amorphous silicon-boron-hydrogen (44 at.% Si, 18 at.% B and 38 at.% H, mass density 1.761 g cm⁻³) was studied in r2SCAN+rVV10 (remark: a learned potential made the glass; the alloy has partly unmixed), where its harmonic heat capacity (500 K) equals 1.24 J/(g K) and its harmonic heat capacity (600 K) equals 1.32 J/(g K).
a-Zn0.74Si0.26O1.26 was studied in r2SCAN+rVV10 (remark: a learned potential made the glass), where its density equals 4.50 g/cm³.
amorphous Al89Hf11 oxide was studied in DFT-r2SCAN (remark: a learned potential made the glass), where its static dielectric constant equals 9.065.
Within r2SCAN+rVV10, a-Zn0.65Ge0.25Ga0.1O1.3 (remark: a learned potential made the glass) is found to have a mean Born charge (Ga) of 2.90 e, a mean Born charge (Ge) of 3.33 e, a mean Born charge (O) of -1.92 e and a mean Born charge (Zn) of 2.13 e.
amorphous In68Si26Al6 oxide was studied in r2SCAN+rVV10 (remark: a learned potential made the glass), where its harmonic heat capacity (100 K) equals 0.183 J/(g K), its harmonic heat capacity (150 K) equals 0.266 J/(g K), its harmonic heat capacity (200 K) equals 0.331 J/(g K), its harmonic heat capacity (250 K) equals 0.382 J/(g K), its harmonic heat capacity (300 K) equals 0.420 J/(g K) and its harmonic heat capacity (400 K) equals 0.473 J/(g K).
Within r2SCAN with HSE06's shift, amorphous Zr70Al12Nb10Si8 oxide (remark: a learned potential made the glass) is found to have a calculated Tauc gap of 4.640 eV and a refractive index at 633 nm of 2.116.
a-Si0.37Te0.63 was studied in r2SCAN+rVV10 (remark: a learned potential made the glass; this method failed its lab check; its conductivities tend to be low), where its Allen-Feldman thermal conductivity (100 K) equals 0.107 W/(m K), its Allen-Feldman thermal conductivity (150 K) equals 0.114 W/(m K), its Allen-Feldman thermal conductivity (200 K) equals 0.118 W/(m K), its Allen-Feldman thermal conductivity (250 K) equals 0.120 W/(m K), its Allen-Feldman thermal conductivity (400 K) equals 0.123 W/(m K) and its Allen-Feldman thermal conductivity (500 K) equals 0.124 W/(m K).
Within r2SCAN+rVV10, a-Si0.54B0.23Ca0.18Al0.05O1.68 (remark: a learned potential made the glass) is found to have a density of 2.393 g/cm³, a Young's modulus of 63.972 GPa, a mean coordination of the cations of 4.212, a mean bond length of 1.795 Å and a formation energy of -2.963 eV/atom.
Within r2SCAN+rVV10, a-InGaOx (In:Ga = 75:25) (remark: a learned potential made the glass) is found to have an electronic dielectric constant of 4.34 and a static dielectric constant of 16.4.
a-Sn0.57In0.32Ga0.11Ox was studied in r2SCAN with HSE06's shift (remark: a learned potential made the glass), where its refractive index at 633 nm equals 2.085.
a-Ge0.2Sb0.22Te0.27Se0.31 was studied in r2SCAN+rVV10 (remark: a learned potential made the glass; this method failed its lab check; its conductivities tend to be low), where its Allen-Feldman thermal conductivity at 300 K equals 0.153 W/(m K) and its thermal diffusivity at 300 K equals 0.120 mm²/s.
a-Al0.49Si0.39La0.12O1.7 was studied in DFT-r2SCAN (remark: a learned potential made the glass), where its formation energy equals -3.116 eV/atom.